Calculated properties

orthorhombic mercury beryllium telluride Hg₂BeTe₃ in Cmc2₁, No. 36 was studied in HSE06 with spin-orbit coupling, on the junction's k-mesh, where its calculated band gap of the junction's crystal, with spin-orbit coupling equals 0.93 eV.
orthorhombic Sc₅Sb₄Se in Immm, No. 71 was studied in r2SCAN+rVV10, where its formation energy equals -1.27 eV per atom.
Within r2SCAN, FeSiB in C2/m is found to have a width of the hyperbolic range of photon energy of 0.00 eV, a chroma C* of 1, a lightness L* of 76, a redness a* of 0.00, a yellowness b* of 1 and a least plasma energy over polarisations of 0.77 eV.
tetragonal magnesium titanium nitride MgTi₄N₅ in I4/m, No. 87 was studied in isotropic Eliashberg theory in r2SCAN, where its superconducting temperature by isotropic Eliashberg theory in r2SCAN equals 2.4 K.